1. hexagonal lanthanum oxide, hydrogen in an interstitial position paired with yttrium replacing lanthanum, charge 0, spin 1/2, about Cs symmetry, nucleus: La with 7 O at 2.35 to 2.74 Å, 4.81 Å from the atom with the most spin, mean of 2 alike: r²SCAN on HSE06 geometries (remark: this charge is never the stable one; the isotropic part lacks core polarization) ¹³⁹La isotropic hyperfine coupling constant 26.7 MHz, anisotropic ¹³⁹La hyperfine coupling constant b (A∥ = a + 2b) 4.07 MHz